crystal & space group & system & theory & remark & result & expt. \\
\hline
AgCl & R3m, No. 160 & (11-20) face, 6.3 Å film & DFT-PBEsol & - & ionization potential 6.42 eV & AgCl (Fm-3m): ionisation energy = 6 eV (photoemission threshold) \\
NiPS & Pca21, No. 29 & (010) face, 11.0 Å film & DFT-r2SCAN & - & mean NN distance 2.176 Å; vertical distance between the film's topmost and bottommost nuclei 9.630 Å; minimum atomic pair distance r_min 2.138 Å & - \\
Sr2Cu7AgAs4 & C2/m, No. 12 & close pair & DFT-r2SCAN & - & closest separation of the Ag atom pair 2.775 Å & - \\
BaCaPt & P4/nmm & (100) surface, 9.4 Å film & PET-OMat-S (machine-learned potential) & - & γ_surf 0.29 J/m² & - \\
SrAuAg & P-6m2, No. 187 & (11-20) face, 7.1 Å film & DFT (LDA) & - & calculated band gap 0.00 eV & - \\
CaV2O5 & Pmmn, No. 59 & substitutional tantalum impurity at the vanadium site, 1 in 8 & BEEF-vdW & doubtful: it includes the strain energy of another functional's geometry & substitution energy -0.29 eV & - \\
Ca2Ag3In2 & C2/m & (100) surface, 15.3 Å film & PET-OMAD-S (machine-learned potential) & - & γ_surf 0.64 J/m² & - \\
Y2Pt2Sn & P4/mbm, No. 127 & substitutional silver impurity at the platinum site, 1 in 12 & PET-OMat-S (machine-learned potential) & - & substitution energy 1.44 eV & - \\
Sr3Ir2Ga4 & C2/m, No. 12 & (010) face, 8.9 Å film & HSE12s & - & vacuum work function 3.27 eV & - \\
Hf4C3N & P4/mmm, No. 123 & (110) face, 6.9 Å film & DFT-r2SCAN & - & γ_surf 1.84 J/m² & - \\
Li3Hg2In3Se8 & P-4, No. 81 & - & DFT (LDA) & - & calculated band gap 0.80 eV & - \\
BaInAuGe2 & I4mm, No. 107 & - & r2SCAN+SOC & - & DOS near EF (about ±0.4 eV) 0.348 states/eV per atom & - \\